Computed values

1. monoclinic Ba-Ir-Zn-Ga compound Ba<sub>2</sub>Ir<sub>2</sub>Zn<sub>3</sub>Ga [Cm, No. 8]: DFT-r2SCAN intraband plasma frequency 3.56 eV, v<sub>F</sub>,rms 4.40 ×10⁵ m/s, figure of merit ρ<sub>0λ</sub> 18.5 ×10⁻¹⁶ Ω m², minimum plasma frequency 2.52 eV, largest principal value of ω<sub>p</sub> 4.19 eV, electrical resistivity times electron mean free path (ρ·λ) for transport along the best axis 13.2 ×10⁻¹⁶ Ω m²
2. tetragonal Sr-Cu-Zn compound SrCu<sub>4</sub>Zn<sub>8</sub> [I4/mmm, No. 139]: DFT-r2SCAN intraband plasma frequency 5.35 eV, v<sub>F</sub>,rms 6.50 ×10⁵ m/s, figure of merit ρ<sub>0λ</sub> 12.4 ×10⁻¹⁶ Ω m², minimum plasma frequency 5.24 eV, largest principal value of ω<sub>p</sub> 5.56 eV, electrical resistivity times electron mean free path (ρ·λ) for transport along the best axis 10.9 ×10⁻¹⁶ Ω m²
3. orthorhombic Hf-V-W compound HfVW [Imma, No. 74]: DFT-r2SCAN intraband plasma frequency 4.01 eV, v<sub>F</sub>,rms 2.77 ×10⁵ m/s, figure of merit ρ<sub>0λ</sub> 9.59 ×10⁻¹⁶ Ω m², minimum plasma frequency 3.53 eV, largest principal value of ω<sub>p</sub> 4.82 eV, electrical resistivity times electron mean free path (ρ·λ) for transport along the best axis 7.22 ×10⁻¹⁶ Ω m²
4. hexagonal Ta<sub>4</sub>GeC<sub>2</sub>Sb [P-6m2, No. 187]: DFT-r2SCAN intraband plasma frequency 4.62 eV, v<sub>F</sub>,rms 5.40 ×10⁵ m/s, figure of merit ρ<sub>0λ</sub> 14.2 ×10⁻¹⁶ Ω m², minimum plasma frequency 4.23 eV, largest principal value of ω<sub>p</sub> 5.31 eV, electrical resistivity times electron mean free path (ρ·λ) for transport along the best axis 10.7 ×10⁻¹⁶ Ω m²